When the ledge along [0-11] characteristic of vicinal planes tilted towards (100) from the (211) face of tungsten (No. 229) (10-fold coordinated W atom (neighbors within 3.28 Å) on the stepped (411) surface with 4.6 Å wide terraces and unreconstructed single-layer steps) is calculated with GGA-PBEsol, the outward displacement from the bulk site (normal to the vicinal surface) is -0.09 Å, the mean change in its bond lengths from the bulk is -1.4 % and the centre of its occupied d states (relative to the Fermi level) is -2.36 eV. When a kink in the [011]-directed step bounding the (100) terrace of rhodium (No. 225) (unreconstructed, from vicinal (29 -5 3), kink spacing 10.7 Å, terrace width 9.7 Å, averaged over Rh atoms with coordination number 7 (cutoff 3.20 Å)) is calculated with GGA-PBEsol, the outward displacement from the bulk site (normal to the vicinal surface) is -0.14 Å, the mean change in its bond lengths from the bulk is -2.1 % and the centre of its occupied d states (relative to the Fermi level) is -2.33 eV. When a (11-20)-oriented cobalt surface (No. 194) (16.0 Å thick slab, relaxed (1×1) surface, cleaved between atomic layers 1.23 Å apart, Co atom 2.37 Å below the topmost atom) is calculated with GGA-PBEsol, the outward displacement from the bulk site is 0.00 Å, the lateral displacement from the bulk site is 0.00 Å, the Bader charge is 0.02 e, the shortest Co-Co distance is 2.367 Å and the atomic magnetic moment is 1.67 μB. When a kink in the [1-11]-directed step bounding the (110) terrace of nickel monoaluminide (No. 221) (unreconstructed vicinal (10 7 -2) surface, kink spacing 11.6 Å, terrace width 8.5 Å, kink short by 0.5 Al atoms relative to bulk and terraces, mean over Al atoms with 12 neighbours within 2.98 Å) is calculated with GGA-PBEsol, the outward displacement from the bulk site (normal to the vicinal surface) is 0.15 Å and the mean change in its bond lengths from the bulk is 0.9 %.